Calculated properties

Within r2SCAN, Tb4N2Se3 (space group No. 12) (300 K) is found to have a lattice contribution to the thermal conductivity along a within one grain of size 100 nm of 2.4 W m⁻¹ K⁻¹, a grain-interior phonon thermal conductivity parallel to b at 100 nm grain size of 4.9 W m⁻¹ K⁻¹ and a grain-interior phonon thermal conductivity parallel to c at 100 nm grain size of 2.7 W m⁻¹ K⁻¹. Within r2SCAN+rVV10, Ba3In2P4 (space group No. 15) (600 K) is found to have a lattice contribution to the thermal conductivity along a within one grain of size 100 nm of 0.68 W m⁻¹ K⁻¹, a grain-interior phonon thermal conductivity parallel to b at 100 nm grain size of 0.71 W m⁻¹ K⁻¹ and a grain-interior phonon thermal conductivity parallel to c at 100 nm grain size of 0.61 W m⁻¹ K⁻¹.